With r2SCAN meta-GGA, we obtain for Cu20Be6Si in Fm-3m (along: 1 0 0) an ideal tensile strength along ⟨100⟩ of 21.3 GPa and an elongation at peak tensile stress of 21 %. With r2SCAN meta-GGA, we obtain for Fe4Rh3Ir9 in Pm-3n, No. 223 (along: 1 0 0) an ideal tensile strength along ⟨100⟩ of 39.3 GPa and an elongation at peak tensile stress of 20 %. With r2SCAN meta-GGA, we obtain for Cu22BeAl4 in F-43m, No. 216 (along: 1 0 0) an ideal tensile strength along ⟨100⟩ of 21.1 GPa and an elongation at peak tensile stress of 22 %. With r2SCAN meta-GGA, we obtain for Cu8Si in F-43m (along: 1 0 0) an ideal tensile strength along ⟨100⟩ of 20.9 GPa and an elongation at peak tensile stress of 23 %.